DFT results

Within optB88-vdW//r2SCAN+rVV10, the reaction OH* + BuPO3H2 → O2P(OH)Bu* + H2O (BuPO3H2 = butylphosphonic acid) on amorphous TiO2 film surface with an areal OH density of 4.1/nm² (1.46 nm² cell) (remark: not checked against measurements; one patch of a glass that a learned potential made; other bonds change too; the path is probably at a poor site) is found to have a reaction energy to the adsorbed products, relative to the separated reactants of -1.65 eV, a reaction energy from the separated reactants to the separated products of -1.37 eV and a gaseous product desorption energy of 0.27 eV. CH3C(C)(CH2)NH2* dissociation into CH3C(CH2)NH2* and C* on Co(0001) was studied in optB88-vdW//rev-vdW-DF2 (remark: not checked against measurements), where its reaction energy E_rxn, non-interacting separate adsorbates equals 0.04 eV. The reaction O-[C5H13O2Si]* + HfCl4 → O-HfCl3* + [C5H13O2Si]Cl at a full inhibitor layer of trimethoxy(propyl)silane (bound by Si(nPr)(OMe)3 + H* → SiC5H13O2* + CH4O; 2.8 per nm²), less one molecule per cell, on amorphous SiO2 film surface with an areal OH density of 4.1/nm² (1.45 nm² cell) was studied in HSE06-D3(BJ)//r2SCAN+rVV10 (remark: not checked against measurements; one patch of a glass that a learned potential made; the slab has a lower form), where its reaction energy to the adsorbed products, relative to the separated reactants equals -0.52 eV. Within optB88-vdW//rev-vdW-DF2, the loss of one F atom from adsorbed BF2 to the Rh(211) surface, leaving BF* and F* (remark: not checked against measurements) is found to have a reaction energy E_rxn, non-interacting separate adsorbates of 0.01 eV. Within HSE06-D3(BJ)//r2SCAN+rVV10, the reaction AlCl2* → AlCl* + Cl* (decomposition of an adsorbed fragment; the group's Cl moves to a surface Si atom that is two bonds from its site, and its Al atom bonds to a surface Si atom that is three or more bonds from its site) at the two atoms of one dimer (Si-AlCl2 and Si-Cl) on otherwise clean silicon (001)-(2×1) surface (2.36 nm² cell) (remark: not checked against measurements; the initial surface has a lower form; the surface rearranged as it relaxed) is found to have a ΔrE of -0.01 eV and a reaction energy to the product, at the best site found of -0.78 eV. Within rev-vdW-DF2, COH* → OH* + C* on the Si-terminated C49-TiSi2(021) surface (a < c < b) (remark: not checked against measurements) is found to have a reaction energy E_rxn, non-interacting separate adsorbates of -1.97 eV. Within optB88-vdW//rev-vdW-DF2, Sc(CH3NCH2)* → Sc* + CH3NCH2* on the Al/Sc-terminated (111) surface of Al3Sc (remark: this method puts whole depositions too far uphill) is found to have a reaction energy E_rxn, non-interacting separate adsorbates of 0.45 eV. the reaction Ta((CH3)3CN)(NH3)* → Ta((CH3)3CNH)(NH2)* on N-terminated ε-TaN(10-11) was studied in rev-vdW-DF2 (remark: this method puts whole depositions too far uphill), where its reaction energy E_rxn, non-interacting separate adsorbates equals -0.58 eV. The reaction Si-O + HF → Si-F + H-O of one molecule with one Si-O bond in amorphous-phase Si2N2O (at one 1.63 Å bond picked for a low transition state, with the attacked Si bonded to 3 O and 1 N, and the leaving O to 2 Si at an angle of 120° to the bond) was studied in PBE0-D3(BJ) on r2SCAN+rVV10 geometries (remark: the same calculation in r2SCAN+rVV10 missed its lab check on reaction energies; a learned potential made the glass; the attacked bond doesn't fully break), where its reaction energy relative to the gas-phase molecule and the pristine glass (negative = exothermic) equals -0.99 eV. the reaction SiCl2I2* → SiClI2* + Cl* on Si-terminated IrSi(011) (axes b < a < c) was studied in RPBE//rev-vdW-DF2 (remark: not checked against measurements), where its reaction energy E_rxn, non-interacting separate adsorbates equals -1.65 eV. the reaction C2H6* → 2 CH3* on Si-terminated ZrSi2(021) (axes c < a < b) was studied in rev-vdW-DF2 (remark: not checked against measurements), where its reaction energy E_rxn, non-interacting separate adsorbates equals -1.23 eV. Within RPBE//rev-vdW-DF2, the reaction Ru(EtCp)2* → Ru(cyclo[C(CHCH3)CHCHCHCH])(EtCp)* + H* on Ru(0001) (remark: this method puts whole depositions too far uphill) is found to have a reaction energy E_rxn, non-interacting separate adsorbates of -0.90 eV. Within r2SCAN+rVV10//rev-vdW-DF2, the reaction Ta(CH3CH(CH2)CH3)Cl4* + H* → TaCl4* + CH3CH(CH3)CH3* on Al-terminated Al3Ta(110) (remark: this method puts whole depositions too far uphill; the program warned about an electronic state) is found to have a reaction energy E_rxn, non-interacting separate adsorbates of -1.54 eV. splitting of chemisorbed HN(CH3)2 into adsorbed N(CH3)2 and a hydrogen adatom on Si-terminated NbSi2(10-12) was studied in rev-vdW-DF2 (remark: not checked against measurements), where its reaction energy E_rxn, non-interacting separate adsorbates equals -0.63 eV. Within RPBE//rev-vdW-DF2, the reaction MoCp2Cl2* + BH2* → MoCp2Cl* + BH2Cl* on Mo(110) (remark: this method puts whole depositions too far uphill) is found to have a reaction energy E_rxn, non-interacting separate adsorbates of -1.72 eV. Within r2SCAN+rVV10//rev-vdW-DF2, Cu(C2H5)* → Cu* + C2H5* on the Cu(111) surface (remark: this method puts whole depositions too far uphill) is found to have a reaction energy E_rxn, non-interacting separate adsorbates of 0.27 eV.